DFT results

Within r2SCAN meta-GGA, the complex formed by a Cd-for-Ga substitution and a B-for-Ga substitution in wurtzite GaN (charge -1, C1 symmetry, local vibrational mode: the highest of 7, mainly a stretch of N-B) is found to have a mode frequency (harmonic) of 836 cm^-1, a harmonic LVM frequency for ¹⁰B instead of ¹¹B at the defect B site of 858 cm^-1 and a harmonic LVM frequency for ¹⁵N instead of ¹⁴N at one nitrogen located 1.57 Å from the defect boron of 829 cm^-1. Within r2SCAN ΔSCF on r2SCAN+rVV10 geometries, a Y atom (in C12H14O3Y; bonded to 9 C, and to 2 O of the surface) of the adsorbed product of the step O-Y(MeCp)2* + O3 → O-Y(MeCp)(MeCpO3)* (earlier: Y(MeCp)3 binds at O-H and loses MeCp as MeCpH) on α-cristobalite SiO2(101) with 4.9 single silanols per nm² (coverage 0.61 per nm²) (remark: not checked against measurements; the product may have lower forms; less sure for a transition metal in a compound) is found to have a core-level Y 3d5/2 binding-energy shift (relative to Y bonded to 15 C in gaseous Y(MeCp)3) of -0.05 eV, an initial-state part of the Y 3d5/2 shift (relative to Y bonded to 15 C in gaseous Y(MeCp)3) of 0.23 eV and a final-state (screening) part of the Y 3d5/2 shift (relative to Y bonded to 15 C in gaseous Y(MeCp)3) of -0.28 eV. Within ωB97M-V//r2SCAN+rVV10, the reaction AsH2C(CH3)3(g) + CH3* → AsHC(CH3)3* + CH4(g) (exchange with a surface group; the molecule's H atom bonds to the surface group's C atom, and the rest of the molecule stays on the surface) at a surface Ga atom on otherwise clean GaAs(110) (a neighbouring As bears H, 1.35 nm² cell) (remark: not checked against measurements) is found to have an activation energy from the adsorbed state of 1.48 eV, a saddle-point energy relative to the separated reactants of 0.34 eV and a reverse activation energy from the adsorbed products of 1.48 eV. Within PBEsol on HSE06 geometries, a Ru-for-Al substitution in wurtzite AlN (charge 0, spin 1/2, about C1 symmetry, nucleus: Al with 4 N at 1.88 to 1.91 Å, 3.21 Å from the atom with the most spin) (remark: the isotropic part lacks core polarization) is found to have an isotropic component of the aluminum-27 hyperfine interaction of 12.3 MHz and a ²⁷Al dipolar hyperfine coupling b (A_∥ = a_iso + 2b) of 0.81 MHz. Within r2SCAN meta-GGA, a regular Si-O bond near the o-HfO₂(100)/a-SiO₂ interface (0.6 Å into the amorphous SiO2 from interface 1, total charge 0, reaction: among the atoms of Si-O + H2O, a step that breaks Hf-O, Hf-O and O-H and forms Hf-O and O-H) (remark: one path at one site in one model; a more direct path may be much lower; only H's modes are counted, with one too many at the saddle; not checked against measurements) is found to have a ZPE correction to the forward barrier (H) of -0.090 eV, a zero-point vibrational energy (ZPVE) correction to the forward barrier height, deuterium case of -0.063 eV, a zero-point vibrational energy correction to the reverse activation barrier, ordinary hydrogen (¹H) of -0.062 eV, a ΔE_ZPE,rev (D) of -0.044 eV, a reaction ZPE change, products minus reactants, with ¹H of -0.028 eV and a zero-point energy correction to the reaction energy, with deuterium of -0.020 eV. An unsupported (111) film with a thickness of 3.07 nm, made of ScAl₃ (space group Pm3̄m, no. 221) (13 atomic layers, with 3.5 O atoms/nm² adsorbed in an ordered layer on the top face, 300 K, current along [10-1]) was studied in PBEsol on rescaled r2SCAN geometries (remark: not checked against measurements), where its ballistic electrical conductance per unit transverse length equals 14.5 G₀/nm, its ballistic conductance per unit cross-sectional area equals 0.368 ×10¹⁵ S/m², its ratio of ballistic conductance per cross-sectional area to that of the bulk equals 0.639, its σ/σ_bulk (same constant τ) equals 0.426 and its fraction of the adsorbate-free film's ballistic conductance along the same lattice direction equals 0.966. Within PBEsol ΔSCF on r2SCAN+rVV10 geometries, a C atom (in C6H17HfN2O; bonded to 3 H and N; one of 2 alike) of the adsorbed product of the step O-Hf(NEtMe)3* + H2O → O-Hf(NEtMe)2(OH)* + HNEtMe (earlier: Hf(NEtMe)4 binds at O-H and loses NEtMe as HNEtMe) on amorphous HfO₂ with a surface OH density of 6.7 nm⁻² (coverage 0.84 per nm²) (remark: not checked against measurements; one small patch, and a learned potential made the glass; the product may have lower forms) is found to have a core-level C 1s binding-energy shift relative to C bonded to 3 H and N in gaseous Hf(NEtMe)4, a mean over 4 such atoms of -1.16 eV. Within r2SCAN meta-GGA, cleavage fracture on a (111) plane decorated with Cu_Co substitutional defects in CoSi₂ (space group Fm3̄m, no. 225) (fluorite-type structure, 2.05 Cu per nm² or 1 per 4 primitive cells of the plane, neutral cell, cut between atomic planes 1.53 Å apart, with Si outermost on both sides) is found to have a rigid decohesion energy at an opening of 0.25 Å of 0.399 J/m², a rigid decohesion energy at an opening of 0.45 Å of 0.972 J/m², a rigid decohesion energy at an opening of 0.65 Å of 1.549 J/m², a rigid decohesion energy at an opening of 0.9 Å of 2.166 J/m², a rigid decohesion energy at an opening of 1.4 Å of 2.891 J/m² and a rigid decohesion energy at an opening of 2.2 Å of 3.174 J/m².